Computed values

[transition-state theory on r2SCAN+rVV10] hydroxylated α-cristobalite SiO2(101) (single silanols, 4.9 OH/nm²), reaction O-H* + O-AlMe2* → (O)2AlMe* + CH4 (later ligand exchange; following O-H* + AlMe3 → O-AlMe2* + CH4; the grafted Al is bonded to one O and one OH of the surface), 1.63 nm² cell (remark: this method missed its lab check on barriers): common logarithm of the barrier-crossing rate coefficient in s⁻¹ at 100 °C = 7.0, common logarithm of the barrier-crossing rate coefficient in s⁻¹ at 200 °C = 8.4, common logarithm of the barrier-crossing rate coefficient in s⁻¹ at 300 °C = 9.3, common logarithm of the barrier-crossing rate coefficient in s⁻¹ at 400 °C = 9.9
[transition-state theory on rev-vdW-DF2//r2SCAN+rVV10] (10-10) surface of ruthenium carrying 1.1 Cl per nm² on the terrace, etch step *RuCl + *Cl → RuCl2(g) (the Ru is an adatom, and takes Cl from the terrace), 0.92 nm² cell (remark: not checked against measurements; its electronic state is in doubt; r2SCAN+rVV10's magnetism here may be an artefact; the products lie above the transition state; the saddle may be that of another motion): log10 of the first-order rate constant k (s⁻¹) for crossing the barrier at 25 °C = 5.1, log10 of the first-order rate constant k (s⁻¹) for crossing the barrier at 250 °C = 8.4, log10 of the first-order rate constant k (s⁻¹) for crossing the barrier at 600 °C = 10.1
[transition-state theory on RPBE//r2SCAN+rVV10] hydroxylated bixbyite In2O3(111) (3.4 bridging OH nm⁻²), reaction O-Sn(tBu)(NMe2)2* + H2O → O-Sn(tBu)(NMe2)(OH)* + HNMe2 (co-reactant's ligand exchange; following O-H* + Sn(tBu)(NMe2)3 → O-Sn(tBu)(NMe2)2* + HNMe2; the grafted Sn is bonded to one O of the surface), 1.78 nm² cell (remark: r2SCAN+rVV10 missed its lab check on barriers; a higher saddle may lie on the way): log10 of the rate coefficient in s⁻¹ for crossing the barrier out of the adsorbed state at 300 °C = 5.6, log10 of the rate coefficient in s⁻¹ for crossing the barrier out of the adsorbed state at 400 °C = 6.6
[transition-state theory on r2SCAN+rVV10] hydroxylated α-Al2O3(0001), with 5.1 terminal OH and 5.1 bridging OH per nm², reaction O-H* + SiH3(NiPr2) → O-SiH3* + HNiPr2 (first ligand exchange), 1.37 nm² cell (remark: this method missed its lab check on barriers): log10 of the rate coefficient in s⁻¹ for crossing the barrier out of the adsorbed state at 100 °C = 3.6, log10 of the rate coefficient in s⁻¹ for crossing the barrier out of the adsorbed state at 200 °C = 5.5, log10 of the rate coefficient in s⁻¹ for crossing the barrier out of the adsorbed state at 300 °C = 6.7, log10 of the rate coefficient in s⁻¹ for crossing the barrier out of the adsorbed state at 400 °C = 7.6
[transition-state theory on ωB97M-V//r2SCAN+rVV10] NH2/NH-terminated β-Si3N4(0001) (6.0 and 6.0 nm⁻², respectively), etch step (*N)2(*NH)SiF + HF(g) + NH3(g) → (*N)(*NH)SiF2 + *NH + NH3(g) (HF breaking the Si-N back bond (to *N), with NH3 as the proton's relay), 1.50 nm² cell (remark: r2SCAN+rVV10 missed its lab check on barriers; a higher saddle may lie on the way; the saddle covers only a later part of the step): log10 of the unimolecular rate constant in s⁻¹ at 25 °C, adsorbed state to transition state = -7.6, log10 of the unimolecular rate constant in s⁻¹ at 250 °C, adsorbed state to transition state = 1.0, log10 of the unimolecular rate constant in s⁻¹ at 600 °C, adsorbed state to transition state = 5.7
[transition-state theory on r2SCAN+rVV10] clean Si0.5Ge0.5(001)-(2×1) strained to Si (−2.0%), reaction Si2H6(g) → Si2H5* + H* (dissociative adsorption; Si2H5 goes to the Ge atom and H to the Si atom) at the two atoms of one dimer (bare Si and bare Ge), 2.36 nm² cell (remark: this method missed its lab check on barriers; one random arrangement of the alloy): log10 of the rate coefficient in s⁻¹ for crossing the barrier out of the adsorbed state at 800 °C = 10.1, log10 of the rate coefficient in s⁻¹ for crossing the barrier out of the adsorbed state at 1000 °C = 10.3
[transition-state theory on rev-vdW-DF2//r2SCAN+rVV10] otherwise adsorbate-free Ge(001)-(2×1), reaction SnH2* → Sn* + H2(g) (elimination from an adsorbed fragment; the group's H leaves with one of its own H atoms) bridging the two atoms of one dimer (Ge and Ge), 2.56 nm² cell (remark: not checked against measurements; the surface rearranged as it relaxed): log10 kIS→TS (k in s⁻¹, IS = start of the path) at 300 °C = 6.7, log10 kIS→TS (k in s⁻¹, IS = start of the path) at 400 °C = 7.6, log10 kIS→TS (k in s⁻¹, IS = start of the path) at 500 °C = 8.3
[transition-state theory on ωB97M-V//r2SCAN+rVV10] otherwise clean GaN(10-10) slab with a single Sc atom in the nearest like top site that has no bond to the site, reaction CH3* + H* → CH4(g) (recombinative desorption) at two bonded surface atoms (Ga-CH3 and N-H), 1.32 nm² cell (remark: r2SCAN+rVV10 missed its lab check on barriers): base-10 logarithm of the barrier-crossing rate constant in s⁻¹ at 700 °C = 0.1, base-10 logarithm of the barrier-crossing rate constant in s⁻¹ at 900 °C = 2.3, base-10 logarithm of the barrier-crossing rate constant in s⁻¹ at 1100 °C = 3.9
[transition-state theory on r2SCAN+rVV10] H-precovered InN(0001), reaction Ga(C2H5)3(g) + H* → Ga(C2H5)2* + C2H6(g) (exchange with a surface group; the molecule's C atom bonds to the surface group's H atom, and the rest of the molecule stays on the surface) at a surface In atom, H on three top atoms in four, 1.30 nm² cell (remark: not checked against measurements): log10 of the rate coefficient in s⁻¹ for crossing the barrier out of the adsorbed state at 400 °C = 4.4, log10 of the rate coefficient in s⁻¹ for crossing the barrier out of the adsorbed state at 550 °C = 5.9, log10 of the rate coefficient in s⁻¹ for crossing the barrier out of the adsorbed state at 700 °C = 7.0
[transition-state theory on r2SCAN+rVV10] hydroxylated β-Ga2O3(010) surface (5.8 terminal OH nm⁻², 5.8 bridging OH nm⁻²), reaction O-GaEt2* + O3 → O-GaEt(CH2CH2-OOOH)* (oxidant's insertion; following O-H* + GaEt3 → O-GaEt2* + C2H6; the grafted Ga is bonded to one O and one OH of the surface), 1.37 nm² cell (remark: not checked against measurements; a higher saddle may lie on the way; a lower path may exist; an electron probably moves on adsorption; one determinant describes ozone poorly; the surface has already gained unpaired spins): log10 of the rate coefficient in s⁻¹ for crossing the barrier out of the adsorbed state at 100 °C = -4.0, log10 of the rate coefficient in s⁻¹ for crossing the barrier out of the adsorbed state at 200 °C = -0.5, log10 of the rate coefficient in s⁻¹ for crossing the barrier out of the adsorbed state at 300 °C = 1.8, log10 of the rate coefficient in s⁻¹ for crossing the barrier out of the adsorbed state at 400 °C = 3.4
[transition-state theory on rev-vdW-DF2//r2SCAN+rVV10] diamond(111) fully capped with H (one H per top C, 1.0 ML), etch step (*C)2CH2 → the surface without it + CH2(g) (CH2 leaving; once the site has reacted with 1 H2), 0.88 nm² cell (remark: r2SCAN+rVV10 missed its lab check on barriers; a spin crossing wasn't calculated; the path was followed in a higher electronic state): log₁₀[k(25 °C)/s⁻¹] for the barrier-crossing step = -49.0, log₁₀[k(250 °C)/s⁻¹] for the barrier-crossing step = -21.5, log₁₀[k(600 °C)/s⁻¹] for the barrier-crossing step = -6.6
[transition-state theory on HSE06-D3(BJ)//r2SCAN+rVV10 with a CCSD(T) cluster correction] Si(111), with one OH on each top Si atom, etch step (*Si)3Si(OH) + HCl(g) → (*Si)3SiCl + H2O(g) (HCl replacing OH), 1.15 nm² cell (remark: r2SCAN+rVV10 missed its lab check on barriers; a higher saddle may lie on the way; the saddle covers only a later part of the step): common logarithm of the rate coefficient in s⁻¹ for crossing the barrier from the adsorbed state at 25 °C = 1.2, common logarithm of the rate coefficient in s⁻¹ for crossing the barrier from the adsorbed state at 250 °C = 6.2, common logarithm of the rate coefficient in s⁻¹ for crossing the barrier from the adsorbed state at 600 °C = 8.9